Compound & System & Theory & Remark & N IAO charge (ground state) [e] \\
\hline
a-Al2O3 on a-InGaZn4O7 & added N atom (bonded to 1 N at 1.16 Å and 1 Al at 1.94 Å with an angle of 170°; 1.8 Å into the amorphous Al2O3 from the interface) at an O vacancy with 2 N in place of 2 O beside it (charge +5; spin moment 1 μB; 0.9 Å into the amorphous Al2O3 from the interface) in a stack & HSE06 hybrid DFT & one small model of the interface; includes a wider rearrangement of the stack; atoms move off their sites & -0.15 \\
SiO2/4H-SiC (polar faces, model 4) & added N atom (bonded to 2 H at 1.01 Å and 1 C at 1.30 Å; 0.5 Å into the amorphous SiO2 from the interface at the Si face (0001) of 4H-SiC) at a regular C-C bond with added NH (charge +1; spin moment 1 μB; 0.1 Å into the 4H-SiC from the interface at the Si face (0001) of 4H-SiC) in a stack & HSE06 hybrid DFT & one small model of the interface; a bond of the stack has broken; the named bond stays whole, and another breaks & -0.40 \\